Calculated properties

At the hybrid DFT (HSE06) level, Hf3InRu4 (C2/m) shows an atomic volume of 16.6 Å³ per atom.
At the rigid-ion Morse (force field) level, O4SiTi (Pmmm) shows an atomic volume of 9.4 Å³ per atom.
According to MACE-MPA-0 (machine-learned potential), BeSTe2Zn2 (P63mc) has an atomic volume of 24.1 Å³ per atom.
According to HSEsol, AuNb5 (Cmmm) has an atomic volume of 17.2 Å³ per atom.